Compound & Symmetry & Functional & Result \\
\hline
W3Mo5 & Cmmm & r2SCAN meta-GGA & calculated band gap with spin-orbit coupling 0.00 eV \\
LaNiSb & P63mc & r2SCAN meta-GGA & electrons per atom (filled shells, Sb 5s) 1.5; band centre from the Fermi level (filled shells, Sb 5s) -9.78 eV; electrons per atom (filled shells, Sb 5p) 3.7; band centre from the Fermi level (filled shells, Sb 5p) -3.08 eV \\
TiSe3 & P21/m & r²SCAN+rVV10 & hole mass (along a) 0.38 m_e; hole mass (along b) 0.70 m_e; hole mass (normal to the ab plane) 13 m_e \\
Pr2Pd2O5 & P42/m & r2SCAN meta-GGA & mean electron effective mass 1.50 electron masses \\
Ge2As2Te5 & P-3m1 & r²SCAN+rVV10 & hole mass (in the ab plane) 0.21 m_e; hole mass (along c) 0.17 m_e \\
SrPtZn2Ge & Imm2 & r2SCAN meta-GGA & electrons per atom (filled shells, Pt 5d) 9.3; band centre from the Fermi level (filled shells, Pt 5d) -3.24 eV; electrons per atom (filled shells, Zn 3d) 10; band centre from the Fermi level (filled shells, Zn 3d) -7.47 eV; electrons per atom (filled shells, Ge 4s) 1.7; band centre from the Fermi level (filled shells, Ge 4s) -8.81 eV \\
Bi3TeSe3 & P21/m & r²SCAN+rVV10 & field gradient Vzz (Te) 13.6 ×10²¹ V/m²; field gradient's asymmetry (Te) 0.10 \\
LaNbRh2Sb2 & Pmn21 & r²SCAN + spin-orbit coupling & r2SCAN gap with the coupling 0.69 eV \\
LiBiMnBr6 & P-31c & r²SCAN+U+rVV10 & mean spins with what they induce (Mn) 5 μB \\
Ag5SbTe4 & C2/m & r²SCAN+rVV10 & volume 25.5 Å³ per atom \\
Cs4CuAuAs2 & C2/m & r²SCAN+rVV10 & electron mass (along a) 0.32 m_e; electron mass (normal to the ab plane) 0.43 m_e; electron mass (along b) 0.52 m_e \\
Rb2Hg3UBr6 & C2/m & r²SCAN+rVV10 & nearest neighbours (U–Br) 2.77 Å; nearest neighbours (Hg–Hg) 3.33 Å; nearest neighbours (Rb–Br) 3.43 Å \\